{"compound": "tetragonal SrCu₂O₂", "space_group": "I4₁/amd", "system": "r2SCAN-optimized structure", "method": "CAM-B3LYP", "calculated minimum direct energy gap [eV]": 6.14, "observed": "band gap = 3.3 eV (tetragonal, direct)"}
{"compound": "RbPSe6", "space_group": "Pca21", "system": "on the r2SCAN+rVV10 structure", "method": "B3LYP", "remark": "it relaxed far from the starting structure", "calculated minimum direct energy gap [eV]": 3.04}